compound  system  theory  remark  result
CHOH adsorbed on the Ru(0001) surface precovered with 5.9 × 10^14 CO/cm²  in-plane cell area 1.02 nm²  r2SCAN+rVV10//rev-vdW-DF2  the same calculation in rev-vdW-DF2 missed its lab check on clean surfaces; an adsorbed state may be short-lived  ΔE$_{form}$ with CH$_{4}$, H$_{2}$O and H$_{2}$ gases as the energy reference 1.04 eV
MoO(C$_{6}$H$_{6}$)/Mo(111) adsorption system  -  r2SCAN+rVV10//rev-vdW-DF2  the same calculation in rev-vdW-DF2 missed its lab check  reaction energy to form it from solid molybdenum and gaseous CH$_{4}$, H$_{2}$O and H$_{2}$ 3.39 eV
O_i in amorphous InGaZnO$_{4}$ generated with a cooling rate of 270 K/ps  at a site where it rests at charge 0 as a peroxide ion, with O bonded to Ga at 1.98 Å, Ga at 2.12 Å, and O bonded to In at 2.09 Å, In at 2.22 Å, Fermi level at the conduction band minimum, against ½O2  DD-PBE0  a learned potential made the glass; not checked against measurements, and a related check on crystals missed; one site in one model  ΔE$_{f}$ (charge 0) 0.87 eV; ΔE$_{f}$ (charge -2) -2.47 eV